Simulation summary

## OsIrSe4 in P2/m
LAK results
calculated band gap: 0.00 eV